Formula, System, Theory, Remark, "Coverage-averaged reaction energy, 0 → this coverage [eV]"
"I adsorbed on clean Al(110), coverage 4.4 nm⁻²", "reaction I(g) → I(surface), A = 0.90 nm² per surface cell", rev-vdW-DF2//r2SCAN+rVV10, r2SCAN+rVV10 missed its lab check, -2.73
"AlN(0001), with NH2 on three in four of the top Al atoms and NH3 on the rest, after replacing 9.0 NH2 per nm² by F", "reaction NH2(surface) + 1/2 F2(g) → F(surface) + 1/2 N2(g) + H2(g), 1.00 nm² cell", r2SCAN+rVV10, not checked against measurements; the polar slab has an unscreened field, -3.20